Simulation summary

Calculations on As2Bi2Nb3Ta (Cm, #8) ((010) in-plane biaxial strain of -1.5%) with revPBE yield a computed E_g of 0.0 eV.
Calculations on AlSb (Pmmn, #59) with DFT-PBE yield a first-shell Al bond distance (max.) of 2.916 angstrom.
Calculations on In2AlP2As (P3m1) with GFN1-xTB (tight binding) (remark: without LO-TO splitting) yield a highest Γ-point phonon frequency of 362 cm⁻¹.
Calculations on SrAg4PbO4 (C2) (-1.5% biaxial strain in the (010) plane) with DFT-HSE06 yield a computed E_g of 2.8 eV.